Calculated properties

Crystal; Space group; Case; Theory; Volume [Å³ per atom]
Nb2Co2SiGe; Pmc2_1; m/n superlattice, m = 4, n = 4; r²SCAN; 13.5